Ba2CaCu2ZnO6 [P4/mmm] | SevenNet-l3i5 (machine-learned potential) | volume per atom 16.0 Å3/atom
BaBi2O6 [P-31m, #162] | PBEsol | volume per atom 17.3 Å3/atom
VWPd4 [P4/mmm, #123] | r²SCAN | volume per atom 14.6 Å3/atom
Ti3TaNb2GeSi2 [Amm2, #38] | r²SCAN | volume per atom 16.0 Å3/atom
SrIr2SnSb [P4/nmm, #129] | PBEsol | volume per atom 21.5 Å3/atom
FrK2Ag2AuBi2 [C2/m, #12] | PET-MAD-S 1.6 (machine-learned potential) | volume per atom 34.8 Å3/atom
CeAl2Ge2 [P-3m1, #164] | PBEsol | volume per atom 21.1 Å3/atom
RhClI2 [C2/m, #12] | r2SCAN+D3(BJ) | volume per atom 29.8 Å3/atom
Hf3Pt [Pm-3n, #223] | MACE-MPA-0 (machine-learned potential) | volume per atom 19.7 Å3/atom
Ti4NiAg [P4/mmm, #123] | r2SCAN+rVV10 | volume per atom 15.6 Å3/atom
CoPd2Se4 [C2/m, #12] | PET-OMat-S (machine-learned potential) | volume per atom 18.3 Å3/atom
Ni2AuIn4 [R-3m] | PBEsol | volume per atom 19.3 Å3/atom
V4Ga3Si5 [P1] | r²SCAN | volume per atom 15.4 Å3/atom
ZrGe3O8 [P2, #3] | HSE06 | volume per atom 9.9 Å3/atom
Hf2PtS2TeSe3 [Cm, #8] | rev-vdW-DF2 | volume per atom 23.8 Å3/atom
V3Fe4Ga [Pmmm] | r²SCAN (remark: doubtful) | volume per atom 12.6 Å3/atom